Simulation summary

Zn₂GeTe₄ [I4̄2m, no. 121], (101) face, 10.6 Å thick by HSE06 -> γ_surf 0.22 J/m²
Zr₂V₃Ir [P6₃/mmc, no. 194], (101̄0) face, 8.9 Å thick by PET-OMAD-S (machine-learned potential) -> γ_surf 2.22 J/m²
IrCu₃Al₆ [P3m1, no. 156], (112̄0) face, 8.3 Å thick by PBEsol -> γ_surf 1.45 J/m²
HgZn₂S₂Se [R3m, no. 160], (112̄0) face, 7.9 Å thick by MACE-MPA-0 (machine-learned potential) -> γ_surf 0.15 J/m²
Sc₂NbZn [P4/mmm, no. 123], (110) face, 8.7 Å thick by r²SCAN+SOC -> γ_surf 1.31 J/m²
IrCo₄Ni₃ [P3m1, no. 156], (112̄0) face, 5.1 Å thick by BLYP (remark: doubtful: it includes the strain energy of another functional's geometry) -> γ_surf 2.00 J/m²
Pt8Ag [P-31m], (0001) surface, 6.8 Å film by r²SCAN+SOC -> γ_surf 1.61 J/m²
Ni₄ZnAl₃ [P4/mmm, no. 123], (110) face, 10.1 Å thick by SG4 (remark: doubtful: it includes the strain energy of another functional's geometry) -> γ_surf 1.91 J/m²
MgVRu₂ [P4/mmm, no. 123], (110) face, 4.2 Å thick by PBEsol -> γ_surf 2.35 J/m²
Rb₂LiRhH₆ [P3̄m1, no. 164], (112̄0) face, 5.9 Å thick by r²SCAN+D3(BJ) -> γ_surf 0.42 J/m²
MgZrSb [I4/mmm, no. 139], (001) face, 14.7 Å thick by r²SCAN -> γ_surf 0.57 J/m²
YRh₂Sn [I4/mmm, no. 139], (100) face, 8.9 Å thick by r²SCAN+SOC (remark: doubtful: it includes the strain energy of another functional's geometry) -> γ_surf 1.21 J/m²